First-principles data

the reaction CH3NH2* → CH2NH2* + H* on Mo(321); optB88-vdW//rev-vdW-DF2 (remark: not checked against measurements); ΔE of reaction with adsorbates at infinite separation: -0.65 eV
gas-phase reaction Al(acac)I2 → AlI2 + acac, acac: acetylacetonate; CCSD(T)//PBE0-D3(BJ) (remark: not checked against measurements); reaction enthalpy ΔrH at T = 298 K: 564.1 kJ/mol
ligand redistribution SiHCl₃(g) + Si₂H₆(g) → SiH₂Cl₂(g) + SiH₃SiH₂Cl(g); r²SCAN-D4//ωB97X-D3(BJ) (remark: not checked against measurements); enthalpy change of the reaction at 298 K: 10.7 kJ/mol
free-standing HfO₂ slab (parent phase: polar orthorhombic Pca21, orientation: (010), cation layers: 2), polar along c, both faces bare; HSE06 on r²SCAN+rVV10 geometries (remark: not checked against measurements); surface energy γ (mean of both faces): 1.79 J m⁻²; ΔE_tot w.r.t. the bulk P21/c phase: 1545.4 meV per cation; total energy of the corresponding bulk phase relative to the bulk m-phase (P21/c): 72.4 meV per cation; magnitude of the vacuum-level offset between the two faces: 0.01 eV
O₂ on hydroxylated monoclinic ZrO₂(1̄11) with 4.5 bridging OH per nm², molecularly adsorbed at 0.75 per nm²; r²SCAN+rVV10; net atoms-in-molecules (Bader) charge on the adsorbate: -0.03 e; adsorption-induced vacuum level shift: -0.07 eV; size of the Hirshfeld-partitioned spin moment on the adsorbed species: 1.94 μ_B
amorphous TiO₂ with 4.1×10¹⁴ OH/cm², tricarbonyl(trimethylenemethane)ruthenium adsorbed on a full inhibitor layer of acetylacetone (enol) (bound by Hacac + OH* → C5H7O2* + H2O; 2.0 per nm²), cell footprint 1.46 nm²; transition-state theory on optB88-vdW//r²SCAN+rVV10 (remark: not checked against measurements; one patch of a glass that a learned potential made; with estimated vibrations); Arrhenius activation energy of molecular desorption at 250 °C: 0.92 eV; lg(k_des/s⁻¹), molecular desorption, T = 150 °C: 6.6; lg(k_des/s⁻¹), molecular desorption, T = 250 °C: 8.7; lg(k_des/s⁻¹), molecular desorption, T = 350 °C: 10.1
alpha-aluminum oxide in R3̄c, rhombohedral, Br_O defect, N↑ − N↓ equivalent to 0 μB at q = +5 and 1 μB at q = +4; r2SCAN meta-GGA (remark: it has rearranged away from the named sites; one charge is never the lowest (negative U); an unsure charge correction); ΔQ (+5/+4): 3.40 amu^½ Å; maximum atomic displacement between charge states +5 and +4: 0.33 Å
splitting of CHCCHCCCHCO* into co-products CHCCHCCCH* and CO* on the (101̄1) face of ruthenium; RPBE//rev-vdW-DF2; activation energy (Ea) relative to the adsorbed reactant state: 0.92 eV
a-InGaZnO (In:Ga:Zn = 1:2:1), In atom (with a share of the trapped electrons; neighbours O at 2.06, 2.07, 2.26 and 2.32 Å; nearest metal In at 2.92 Å; 5.35 Å from the defect) at interstitial H (charge -1; as a hydroxyl; nearest metals In at 2.5 Å, In at 2.6 Å, In at 2.6 Å, Ga at 2.9 Å and In at 3.0 Å); r2SCAN meta-GGA (remark: such values missed their lab check, which had only other elements; a learned potential made the glass; it may ionize in a larger cell; metals trap two of the electrons, and in HSE06 such forms are almost never as stable as charge +1; includes a lasting rearrangement of the glass); indium-115 quadrupolar coupling C_Q: -294 MHz; quadrupole asymmetry parameter η: 0.80
gaseous ZnH(SH)⁺, doublet, cation of: hydrido(sulfanyl)zinc; ωB97X-D3(BJ); ZPE: 0.391 eV
hydrogen–silver neutral-atom pair in isolation, lowest state found, impact parameter b = 0, vs. Ecm; scalar-relativistic MP2 (remark: not checked against measurements); apsis of the collision at 1000 eV: 0.1943 Å; apsis of the collision at 3000 eV: 0.1044 Å
formation of the HfClBr⁺/Br⁻ ion pair in electron collisions with free HfClBr₂ molecules; B2GP-PLYP-D3(BJ)//ωB97X-D3(BJ) (remark: not checked against measurements); thermochemical threshold at 0 K: 8.72 eV
the transition state of the gas-phase abstraction RhCl(CO)2 + CH3 → Rh(CO)2 + CH3Cl, doublet path; ωB97X-D3(BJ); d(Rh–Cl) of the breaking bond: 2.36 Å; Mayer bond order of the breaking Rh–Cl bond: 0.49; length of the forming C–Cl bond: 2.08 Å; Mayer's bond order for the nascent carbon-chlorine bond: 0.62
a-SiBCN containing 8 at.% H (Si₂₈B₂₄N₅₄C₈H₁₀ cell), reaction Si-C + HBr → Si-Br + H-C of one molecule with one Si-C bond, at one 1.89 Å bond picked for a low transition state and as typical, with the attacked Si bonded to 2 N and 2 C, and the leaving C to 1 B and 3 Si at angles of 81°, 103° and 115° to the bond; r²SCAN+rVV10 (remark: the glass is a bond-switching model; other bonds change too; this glass's gap and easiest reactions may be those of defects; the molecule splits at another bond first); ΔZPE of reaction (vs. free molecule + bare glass): 0.15 eV
hexagonal lanthana in P3̄m1, trigonal, Si_La-Hᵢ pair, ground-state configuration in each charge state; DD-r²SCAN (remark: not checked against measurements); relaxation volume in charge state 0: -1.4 Å³; formation energy sensitivity to equibiaxial tensile strain in the (001) plane for the defect with charge 0, ∂E_form/∂ε: 208 meV/%; strain derivative of the defect formation energy for uniaxial stress along [100] (tensile strain positive), charge state 0, minimum over defect orientations: 16 meV/%; maximum ∂E_form/∂ε over orientations, uniaxial tension along [100] with lateral relaxation, charge state 0: 52 meV/%
a-InGaZnO (In:Ga:Zn = 3:1:1), In atom (neighbours O at 2.07, 2.10, 2.10, 2.14 and 2.43 Å; nearest metal Ga at 3.38 Å; 2.8 Å from the defect) at interstitial H (charge +1; as a hydroxyl; nearest metals In at 2.5 Å, In at 2.8 Å, In at 2.9 Å, In at 3.1 Å and In at 3.1 Å); LAK on r²SCAN geometries (remark: such values missed their lab check, which had only other elements; a learned potential made the glass); indium-115 quadrupolar coupling C_Q: 174 MHz; quadrupole asymmetry parameter η: 0.72
B₆Rh₈Sr₃ in Fmmm, orthorhombic, r2SCAN-optimized geometry with lattice parameters a < b < c; r²SCAN + Boltzmann transport with a constant mean free path (remark: not checked against measurements); transverse orbital magnetoresistance Δρ/ρ at Bλ = 100 T nm (averaged over three axes): 2.1 %; transverse orbital magnetoresistance Δρ/ρ at Bλ = 1000 T nm (averaged over three axes): 61 %; three-axis-averaged longitudinal orbital magnetoresistance at Bλ = 100 T·nm: 0.63 %; three-axis-averaged longitudinal orbital magnetoresistance at Bλ = 1000 T·nm: 11 %
H out-diffusion at the Si-terminated tetragonal WSi₂(112) surface, θ_H = 1.2 atoms/nm², lowest minimum 2.15–4.3 Å deep → lowest subsurface minimum ≤ 2.15 Å deep, tunneling excluded; RPBE + harmonic transition-state theory on rescaled rev-vdW-DF2 geometries and vibrations (remark: not checked against measurements); log10 of the rate coefficient in 1/s at 200 °C: 12.8; log10 of the rate coefficient in 1/s at 300 °C: 12.9; log10 of the rate coefficient in 1/s at 400 °C: 13.0
β-silicon nitride, Al_Si-Oᵢ pair, charge +1, spin 1, about C1 symmetry, nucleus: N with 2 Si at 1.77 to 1.78 Å and 1 Al at 1.88 Å, with the most spin; PBEsol on HSE06 geometries; a_iso(¹⁴N): 5.47 MHz; b(¹⁴N) in A∥ = a + 2b: 10.0 MHz; ¹⁴N nuclear quadrupole coupling constant: 1.47 MHz; net unpaired spin inside the atomic Voronoi polyhedron: 0.411 electrons
an isolated pair of neutral Mn and Pd atoms, lowest electronic state found, relative to the separate atoms; scalar-relativistic Hartree-Fock (remark: not checked against measurements); interatomic potential energy U(r) at r = 0.25 Å: 11665.4 eV; interatomic potential energy U(r) at r = 0.3 Å: 7499.4 eV; interatomic potential energy U(r) at r = 0.35 Å: 5037.7 eV; interatomic potential energy U(r) at r = 0.4 Å: 3508.5 eV; interatomic potential energy U(r) at r = 0.45 Å: 2513.7 eV; interatomic potential energy U(r) at r = 0.5 Å: 1852.0 eV
uncharged aqueous species [Co(C₄H₄O₄)(H₂O)₅], octahedral, quartet, ligand bound by 1 carboxyl O; ligand, in any protonation state: succinate; B3LYP-D4/C-PCM with no outer waters; O–H bond length for the most positively charged H: 0.971 Å; zero-point vibrational energy: 540.9 kJ/mol; CN(Co): 6
elementary step cyclo[C(CHCH₃)CHCHCHCH]_ads → cyclo[C(CHCH₂)CHCHCHCH]_ads + H_ads at the Al-terminated RuAl(100) surface; RPBE//rev-vdW-DF2 (remark: not checked against measurements); ΔE of reaction with adsorbates at infinite separation: 0.48 eV
appearance of H⁺ from gaseous WH₂ under electron impact (co-products: WH + 2 e⁻); B2GP-PLYP-D3(BJ)//ωB97X-D3(BJ) (remark: not checked against measurements); thermochemical threshold at 0 K: 16.41 eV
gaseous Ti(OH)⁺, triplet, cation of: hydroxotitanium; B2GP-PLYP-D3(BJ)//ωB97X-D3(BJ) (remark: the singlet is spin-contaminated, so the true gap is probably about twice this); singlet energy relative to the triplet (without ZPE): 0.30 eV
gas-phase reaction InHBr2 → InHBr + Br; a collision-limit estimate on PBE0-D3(BJ) (remark: not checked against measurements); log10 of an upper bound on the high-pressure rate constant in s⁻¹ at 200 °C: -19.4; log10 of an upper bound on the high-pressure rate constant in s⁻¹ at 300 °C: -13.1; log10 of an upper bound on the high-pressure rate constant in s⁻¹ at 400 °C: -8.7
SiH₃CH₃(ads) → CH₃(ads) + SiH₃(ads) on NiSi₂(111) with Si termination; r²SCAN+rVV10//rev-vdW-DF2 (remark: not checked against measurements); ΔE of reaction with adsorbates at infinite separation: -1.09 eV
gas-phase reaction MnEt(CO)5 → Mn(CO)5 + Et; a collision-limit estimate on CCSD(T)//PBE0-D3(BJ) (remark: not checked against measurements; a large T1 diagnostic); log10 of an upper bound on the high-pressure rate constant in s⁻¹ at 200 °C: -1.8; log10 of an upper bound on the high-pressure rate constant in s⁻¹ at 300 °C: 1.9; log10 of an upper bound on the high-pressure rate constant in s⁻¹ at 400 °C: 4.6
gaseous RuF3Cl, name: chlorotrifluororuthenium; binary-encounter-Bethe (BEB) theory on Hartree-Fock orbitals with an ωB97M-V threshold (remark: not checked against measurements; its ionization threshold is unsure; Hartree-Fock's electronic state may differ from DFT's; a ground state's spin is unsure); total cross section for ionization by electron impact at 12 eV: 0.00116 Å²; total cross section for ionization by electron impact at 15 eV: 0.269 Å²; total cross section for ionization by electron impact at 20 eV: 1.49 Å²; total cross section for ionization by electron impact at 30 eV: 4.33 Å²; total cross section for ionization by electron impact at 50 eV: 7.34 Å²; total cross section for ionization by electron impact at 70 eV: 8.48 Å²
α-quartz SiO2(0001) with 9.7 geminal silanols per nm², after adsorbing 4.2 HCl per nm², removal of one surface atom as H2O(g), 1.44 nm² cell; HSE06//r²SCAN+rVV10 (remark: not checked against measurements; an upper bound); minimum removal energy over the sites sampled, any ligands coming from the surface: 0.86 eV
amorphous InGaZnO4, hydroxyl's O at interstitial H (charge -1; with two electrons trapped on metals); HSE06 ΔSCF on r²SCAN geometries (remark: a learned potential made the glass; without the cell's charged background, about 0.2 eV higher per unit of positive charge; some sites may ionize in a larger cell; some sites aren't minima in HSE06; most sites include a lasting rearrangement of the glass; most sites are probably less stable than at charge +1); mean O 1s core-level binding-energy shift over 63 sites (relative to the O mean in the defect-free film): 1.08 eV; O 1s chemical shift with respect to the average O 1s binding energy in the defect-free film, lowest of 63 sites: -0.04 eV; O 1s core-level binding energy shift relative to the O average in the defect-free film (maximum over 63 sites): 2.22 eV; average O 1s chemical shift for oxygen bonded to 2 Ga (4 sites, relative to the mean oxygen binding energy in the defect-free film): 1.46 eV; ΔEB(O 1s) averaged over the 3 sites with a first coordination shell of 2 Ga and 1 Zn, measured from the mean O value in the film without defects: 1.00 eV; ΔEB(O 1s) averaged over the 7 sites with a first coordination shell of 1 Ga and 1 Zn, measured from the mean O value in the film without defects: 0.80 eV
La,Ti-codoped t-Hf₀.₅Zr₀.₅O₂ (P42/nmc) with 6.25% La and 3.12% Ti on the cation sublattice and 1.56% of O sites vacant for charge compensation, fully relaxed, single Zr₁₅Hf₁₄La₂TiO₆₃ SQS; DFT-LDA (remark: not checked against measurements); shortest lattice parameter of the pseudocubic cell: 5.054 Å; intermediate pseudocubic lattice constant: 5.073 Å; longest pseudocubic lattice parameter: 5.118 Å
anatase TiO₂ supercell of 8 formula units with 2 Ga substituting for Ti and 2 Cl for O, lowest-energy configuration in the search, zero-stress geometry, symmetry P21, a ≤ b along the parent anatase axes, single-domain crystal at constant strain, 0 K; r²SCAN+rVV10 with PBEsol's Born charges and ε∞ (remark: this method missed its lab check; the anatase cell is probably only metastable); differential permittivity along b averaged over fields from −1 to +1 MV/cm: 30.0; polarization change ΔP along b under a field of 1 MV/cm applied in the stiffer sense: 2.56 μC/cm2; b-axis energy storage density (ESD) at 1 MV/cm in the stiffer sense: 1.26 J/cm³; field-induced polarization at 1 MV/cm along b in the softer sense: 2.57 μC/cm2; b-axis energy storage density (ESD) at 1 MV/cm in the softer sense: 1.29 J/cm³